{"compound": "OH-terminated amorphous HfO₂ (6.7 OH nm⁻²)", "system": "reaction O-H* + HfCp2Me2 → O-Hf(C5H5)2Me* + CH4 (HfCp2Me2 = bis(cyclopentadienyl)dimethylhafnium) at a full inhibitor layer of acetylacetone (enol) (bound by Hacac + OH* → C5H7O2* + H2O; 3.3 per nm²), less one molecule per cell,, cell footprint 1.19 nm², gas pressure set to 10 Pa", "method": "transition-state theory on r²SCAN+rVV10", "remark": "not checked against measurements; a higher saddle may lie on the way; a spectator ligand has slipped on or left its metal; an unconfirmed saddle; one patch of a glass that a learned potential made; with estimated vibrations", "log₁₀ of the Arrhenius prefactor for the surface reaction starting from the adsorbed state, in s⁻¹, at 250 °C": 11.3, "log10 of the first-order rate constant for reaction of the adsorbed species, in s⁻¹, at 250 °C": -11.8}
{"compound": "ZrSi₂", "space_group": "Cmcm, orthorhombic", "system": "stoichiometric composition", "method": "r²SCAN + transition-state theory with r²SCAN vibrations", "remark": "this method missed its lab check on diffusion in compounds; a lower path may exist", "activation energy for net-transport (not tracer) diffusion of Si along the b axis at 300 °C [eV]": 2.71, "log10 D_Si (cm²/s) at 100 °C, ∥ b, net transport, not tracer": -37.1, "log10 D_Si (cm²/s) at 300 °C, ∥ b, net transport, not tracer": -24.3, "log10 D_Si (cm²/s) at 400 °C, ∥ b, net transport, not tracer": -20.7, "D_0 of Si for net transport (not tracer), ∥ b [cm²/s]": 0.4, "activation volume ΔV* of the net-transport diffusion coefficient of Si along b (not the tracer coefficient) [atomic volumes]": 0.96}